First-principles data

Calculations on electron attachment to an isolated CH<sub>2</sub>(SiCl<sub>3</sub>)<sub>2</sub> molecule with dissociation into neutral SiCl<sub>3</sub>CH<sub>2</sub> and the SiCl<sub>3</sub>⁻ anion (parent molecule: bis(trichlorosilyl)methane) with CCSD(T)//ωB97X-D3(BJ) (remark: not checked against measurements) yield a thermochemical threshold energy at 0 K of 1.07 eV. With r2SCAN+rVV10, we obtain for C<sub>2</sub>H<sub>4</sub>/hydroxylated α-Al<sub>2</sub>O<sub>3</sub>(0001), bridging OH density 15.3 nm⁻² (molecular adsorption, coverage 0.73 nm⁻²) a deformation energy of the surface of 0.01 eV, a deformation energy of the adsorbate of 0.00 eV, an interaction energy of the deformed adsorbate and surface of -0.33 eV, a nonlocal dispersion term of the adsorption energy of -0.14 eV, a zero-point energy change on adsorption of 0.04 eV and a highest harmonic wavenumber of the adsorbate of 3204 cm-1. Calculations on the gas-phase reaction Sn(OiPr)4 → SnH(OiPr)3 + Me2CO with PBE0-D3(BJ) (remark: not checked against measurements) yield a reaction enthalpy at 298 K of 82.3 kJ/mol and a reaction entropy at 298 K and 1 bar of 218 J/(mol K). With r²SCAN, we obtain for an ordered alloy with silicon at a site fraction x = 1/8 on the aluminum sublattice of aluminum nitride (AlN) in P6<sub>3</sub>mc (B4 parent lattice, cell formula Al<sub>7</sub>SiN<sub>8</sub>, cell symmetry P3m1, total charge 0, shear plane (10-10), shear direction [-12-10], all other stresses zero) a true shear stress (at 21% shear strain) of 18.3 GPa, a true shear stress (at 24.5% shear strain) of 19.0 GPa and a true shear stress (at 28% shear strain) of 18.4 GPa. Calculations on the gas-phase fragmentation of YCl<sub>2</sub>(SH)⁺ to Cl⁺ and neutral YCl(SH) with ωB97M-V//ωB97X-D3(BJ) (remark: not checked against measurements) yield a dissociation energy at 0 K of 9.02 eV. Calculations on the transition state of the gas-phase abstraction NiCl2 + CH3 → NiCl + CH3Cl (doublet path, step 1 of 2) with ωB97X-D3(BJ) yield a Ni-Cl distance (bond that the reaction breaks) of 2.11 Å, a Ni-Cl Mayer bond order (bond that the reaction breaks) of 0.74, a C-Cl distance (bond that the reaction forms) of 2.13 Å and a C-Cl Mayer bond order (bond that the reaction forms) of 0.54. Calculations on CCN adsorbed on Ni-terminated δ-Ni2Si(100) (axes b < a < c) with rev-vdW-DF2 yield a net Bader charge on the adsorbate of -1.21 e, a work function change on adsorption (one adsorbate per 1.05 nm²) of 0.48 eV and a highest harmonic wavenumber of the adsorbate of 1886 cm-1. With harmonic transition-state theory on rev-vdW-DF2, we obtain for the dissociation of adsorbed SiIN(C(CH<sub>3</sub>)(NCH(CH<sub>3</sub>)<sub>2</sub>))(CH(CH<sub>3</sub>)<sub>2</sub>) into adsorbed iPr-amd and adsorbed SiI on Ni/Si-terminated NiSi(111) (iPr-amd: N,N'-diisopropylacetamidinate) (remark: this method missed its lab check on barriers; the saddle has no imaginary mode on a rigid slab; the saddle is mainly another motion than the bond's breaking) a log10 of the backward rate constant in s⁻¹ (300 °C, per site at unit coverages) of 2.1.